formula; symmetry; case; theory; remark; Fermi contact term for ⁶⁹Ga [MHz]; ⁶⁹Ga anisotropic hyperfine parameter b (A∥ = a + 2b) [MHz]
wurtzite GaN; P63mc; Fe on Ga's site next to interstitial Be, charge +2, spin 5/2, about Cs symmetry, nucleus: Ga with 4 N at 1.93 to 1.95 Å, 3.21 Å from the atom with the most spin, mean of 2 alike; r2SCAN on HSE06 geometries; "the isotropic part lacks core polarization; in a test radical the isotropic part was over 25% off the all-electron value"; 7.62; 1.20
β-Ga2O3; C2/m; Hf on Ga's site next to Zn on Ga's site, charge +1, spin 1/2, on the Ga site with 4 O at a mean 1.84 Å and the Ga site with 6 O at a mean 2.00 Å, about C1 symmetry, nucleus: Ga with 4 O at 1.81 to 1.90 Å, 1.9 Å from the atom with the most spin; r2SCAN on HSE06 geometries; "the isotropic part lacks core polarization; in a test radical the isotropic part was over 25% off the all-electron value"; -64.3; -1.13
GaP (gallium(III) phosphide); -; complex of a sulfur-for-phosphorus substitution and a gallium vacancy, charge -1, spin 1/2, about Cs symmetry, nucleus: Ga with 4 P at 2.34 to 2.38 Å, 2.34 Å from the atom with the most spin, mean of 2 alike; HSE06 hybrid DFT; the isotropic part lacks core polarization; -38.1; 1.16
GaAs (gallium(III) arsenide); -; complex of a nitrogen-for-arsenic substitution and a tin-for-gallium substitution, charge 0, spin 1/2, about C3v symmetry, nucleus: Ga with 1 N at 2.03 Å and 3 As at 2.47 to 2.52 Å, 2.03 Å from the atom with the most spin, mean of 3 alike; r2SCAN on HSE06 geometries; "a mean over unlike nuclei or directions; the isotropic part lacks core polarization; in a test radical the isotropic part was over 25% off the all-electron value"; 42.1; 3.34